First-principles data

We ran r2SCAN on C replacing Si near the SiO2/4H-SiC interfaces on both polar faces (model 3) (SiO2 on Si-face 4H-SiC(0001), interface 1, 3.2 Å deep in the 4H-SiC, site with 4 C neighbours) (remark: one site in one model; one charge is only metastable; the same calculation in HSE06 missed its lab check) and found that its transition level above valence band of 4H-SiC (+1/0) is -0.18 eV.